Computed values

HSE06@PBE predicts that the (010) facet of Al1 As2 Ga2 Sb1 [Cm] (slab thickness = 8.4 Å) has an electron affinity of 3.70 eV. rev-vdW-DF2 predicts that a freestanding sheet of F3 Ge1 Tl1 [P2₁/m] (1-layer slab) has an electron affinity of 2.10 eV. PBE0@PBE gives the (100) facet of Ca1 O2 Pb1 [Pmma] (slab thickness = 4.9 Å) an electron affinity of 1.05 eV. PBEsol+D3(BJ) gives a freestanding sheet of Bi1 Sb1 Se1 Te2 (remark: doubtful) an electron affinity of 4.57 eV. PBE+D4 predicts that a film, in (100) orientation, of As2 Ga1 In1 (thickness ≈ 12 Å, indexed as {11-20} in the underlying hexagonal cell, P substituted for the outermost As) has an electron affinity of 4.17 eV. PBEsol gives the (11-20) facet of Al2 Ga1 P3 [P3m1] (slab thickness = 3.9 Å) an electron affinity of 3.86 eV. PBE predicts that the (11-20) facet of Ca1 Ga1 Ge1 H1 [P3m1] (slab thickness = 4.2 Å) has an electron affinity of 3.50 eV. PBE gives the (001) facet of As1 Cd1 [Pbca] (slab thickness = 8.2 Å) an electron affinity of 3.86 eV.